amorphous InZnO_x (In/Zn = 5/1), In atom (bonded to 5 O at 2.05 to 2.38 Å), defect-free quenched configuration #7; HSE06 on r2SCAN geometries (remark: such values missed their lab check, which had only other elements; a learned potential made the glass); ¹¹⁵In C_Q: -219 MHz
amorphous InGaO_x (In/Ga = 3/1), In atom (bonded to 5 O at 2.04 to 2.31 Å), defect-free quenched configuration #7; HSE06 on r2SCAN geometries (remark: such values missed their lab check, which had only other elements; a learned potential made the glass; the sign means little, as η is near 1); ¹¹⁵In C_Q: -163 MHz
In-Ga-Zn oxide (amorphous, 3:1:1 metal atomic ratio), In atom (bonded to 6 O; 3.49 Å from the defect) at an O vacancy holding one H (charge +1; as H on metal; the missing O was bonded to 1 In and 2 Ga; nearest metals Ga at 1.9 Å, Ga at 2.2 Å, In at 2.8 Å, In at 3.4 Å and In at 3.5 Å); r2SCAN meta-GGA (remark: such values missed their lab check, which had only other elements; a learned potential made the glass); ¹¹⁵In C_Q: 162 MHz; asymmetry parameter of the nuclear quadrupole interaction: 0.32
amorphous In-Zn oxide (In:Zn = 1:3), In atom (bonded to 5 O; to 6 O without the defect; 2.38 Å from the defect) at an O vacancy (charge +2; the missing O was bonded to 1 In and 4 Zn; nearest metals Zn at 2.0 Å, Zn at 2.1 Å, Zn at 2.3 Å, In at 2.4 Å and Zn at 3.0 Å); HSE06 on r2SCAN geometries (remark: such values missed their lab check, which had only other elements; a learned potential made the glass; includes a lasting rearrangement of the glass; the sign means little, as η is near 1); ¹¹⁵In C_Q: 119 MHz
In-Ga-Zn oxide (amorphous, 5:1:6 metal atomic ratio), In atom (bonded to 6 O; to 5 O without the defect; 3.72 Å from the defect) at an O vacancy (charge +2; the missing O was bonded to 4 Zn; nearest metals Zn at 2.5 Å, Zn at 2.6 Å, Zn at 2.6 Å, Zn at 2.9 Å and Zn at 3.0 Å); LAK on r2SCAN geometries (remark: such values missed their lab check, which had only other elements; a learned potential made the glass); ¹¹⁵In C_Q: 277 MHz
In-Ga-Zn oxide (amorphous, 2:1:3 metal atomic ratio), In atom (bonded to 6 O; 3.17 Å from the defect) at interstitial H (charge +1; as a hydroxyl; nearest metals Ga at 2.4 Å, In at 2.5 Å, Zn at 2.6 Å, Zn at 2.7 Å and In at 3.2 Å); HSE06 on r2SCAN geometries (remark: such values missed their lab check, which had only other elements; a learned potential made the glass; includes a lasting rearrangement of the glass); ¹¹⁵In C_Q: -213 MHz
amorphous In-Ga oxide (In:Ga = 2:1), In atom (bonded to 5 O; to 6 O without the defect; 2.48 Å from the defect) at an O vacancy holding one H (charge +1; as H on metal; the missing O was bonded to 4 In; nearest metals In at 2.0 Å, In at 2.3 Å, In at 2.4 Å, In at 2.5 Å and In at 3.3 Å); LAK on r2SCAN geometries (remark: such values missed their lab check, which had only other elements; a learned potential made the glass; includes a lasting rearrangement of the glass); ¹¹⁵In C_Q: -219 MHz
In-Ga-Zn oxide (amorphous, 10:1:1 metal atomic ratio), In atom (bonded to 5 O; 3.56 Å from the defect) at an O vacancy (charge +2; the missing O was bonded to 2 In and 2 Zn; nearest metals Zn at 2.2 Å, In at 2.3 Å, In at 2.5 Å, Zn at 2.5 Å and In at 3.4 Å); LAK on r2SCAN geometries (remark: such values missed their lab check, which had only other elements; a learned potential made the glass); ¹¹⁵In C_Q: -112 MHz
In-Ga-Zn oxide (amorphous, 1:2:1 metal atomic ratio), In atom (bonded to 6 O; 2.67 Å from the defect) at interstitial H (charge +1; as a hydroxyl; nearest metals Ga at 2.5 Å, In at 2.7 Å, In at 3.0 Å, Zn at 3.0 Å and Ga at 3.1 Å); LAK on r2SCAN geometries (remark: such values missed their lab check, which had only other elements; a learned potential made the glass); ¹¹⁵In C_Q: 93 MHz
In-Ga-Zn oxide (amorphous, 2:1:1 metal atomic ratio), In atom (bonded to 7 O at 2.13 to 2.62 Å), defect-free quenched configuration #8; r2SCAN meta-GGA (remark: such values missed their lab check, which had only other elements; a learned potential made the glass); ¹¹⁵In C_Q: -166 MHz; asymmetry parameter of the nuclear quadrupole interaction: 0.64
amorphous InGaO_x (In/Ga = 1/1), In atom (bonded to 6 O at 2.07 to 2.48 Å), defect-free quenched configuration #5; HSE06 on r2SCAN geometries (remark: such values missed their lab check, which had only other elements; a learned potential made the glass); ¹¹⁵In C_Q: 168 MHz
amorphous InZnO_x (In/Zn = 1/2), In atom (bonded to 4 O; to 5 O without the defect; 3.27 Å from the defect) at an O vacancy holding two H (charge +2; as one H on metal and a hydroxyl; the missing O was bonded to 2 In and 2 Zn; nearest metals Zn at 1.9 Å, In at 2.4 Å, Zn at 2.7 Å, In at 2.7 Å and Zn at 3.1 Å); r2SCAN meta-GGA (remark: such values missed their lab check, which had only other elements; a learned potential made the glass); ¹¹⁵In C_Q: 268 MHz; asymmetry parameter of the nuclear quadrupole interaction: 0.74
In-Ga-Zn oxide (amorphous, 5:1:3 metal atomic ratio), In atom (with a share of the trapped electrons; neighbours O at 2.17, 2.20, 2.34, 2.41 and 2.56 Å; nearest metal In at 3.03 Å; 1.94 Å from the defect) at an O vacancy (charge 0; the missing O was bonded to 2 In, 1 Ga and 1 Zn; nearest metals In at 1.7 Å, In at 1.9 Å, Zn at 2.6 Å, Ga at 3.2 Å and Ga at 3.3 Å); HSE06 on r2SCAN geometries (remark: such values missed their lab check, which had only other elements; a learned potential made the glass); ¹¹⁵In C_Q: -202 MHz; asymmetry parameter of the nuclear quadrupole interaction: 0.66
amorphous InZnO_x (In/Zn = 1/1), In atom (bonded to 5 O and 1 H; to 6 O without the defect; 1.95 Å from the defect) at an O vacancy with one H 4.6 Å away (charge -1; as H on metal; the missing O was bonded to 3 In and 1 Zn; the metals nearest to the vacant site are In at 1.7 Å, In at 2.3 Å, In at 2.5 Å, In at 2.5 Å and Zn at 3.5 Å); r2SCAN meta-GGA (remark: such values missed their lab check, which had only other elements; a learned potential made the glass; it may ionize in a larger cell; metals trap two of the electrons, and in HSE06 such forms are almost never as stable as charge +1); ¹¹⁵In C_Q: 111 MHz; asymmetry parameter of the nuclear quadrupole interaction: 0.54
amorphous In-Ga-Zn oxide (In:Ga:Zn = 3:1:2), In atom (bonded to 6 O and 1 H; to 6 O without the defect; 2.35 Å from the defect) at interstitial H (charge -1; as H on metal; nearest metals Ga at 1.7 Å, In at 1.9 Å, In at 2.3 Å, Zn at 3.2 Å and Ga at 3.5 Å); HSE06 on r2SCAN geometries (remark: such values missed their lab check, which had only other elements; a learned potential made the glass; usually not the lowest form at this charge); ¹¹⁵In C_Q: -181 MHz
In-Ga-Zn oxide (amorphous, 4:1:1 metal atomic ratio), In atom (bonded to 6 O at 2.14 to 2.26 Å), defect-free quenched configuration #5; r2SCAN meta-GGA (remark: such values missed their lab check, which had only other elements; a learned potential made the glass; the sign means little, as η is near 1); ¹¹⁵In C_Q: 127 MHz; asymmetry parameter of the nuclear quadrupole interaction: 0.94